{"compound": "triclinic SrAuZn11", "space_group": "#2", "system": "neutral missing zinc atom (VZn) (next to 1 Au, 1 Sr and 12 Zn), vs. pure elements, 26 atoms/cell", "method": "r²SCAN+SOC", "remark": "doubtful: it includes the strain energy of another functional's geometry", "E_f [eV]": 0.79}
{"compound": "B2 PdIn", "system": "substitutional iron on the palladium site (FePd), 25% Fe-doped", "method": "HSE", "electronic density of states near the Fermi level (within about 0.4 eV) [states/eV per atom]": 0.279, "spin polarization around the Fermi energy [%]": -10.06, "cell spin magnetic moment [μ_B]": 2.273, "largest single-site spin moment (m_max) [μ_B]": 2.937}
{"compound": "In4GeS3", "space_group": "I4/mmm", "system": "(100) surface, 8.4 Å film", "method": "GGA-PBEsol", "electronic density of states near the Fermi level (within about 0.2 eV) [states/eV per atom]": 0.255}
{"compound": "monoclinic In5Al2Sb7", "space_group": "#8", "system": "substitutional cadmium on the indium site (CdIn) (site 1 of 5), 1 out of 15", "method": "HSE", "remark": "doubtful: it includes the strain energy of another functional's geometry", "ΔE_sub [eV]": 0.75}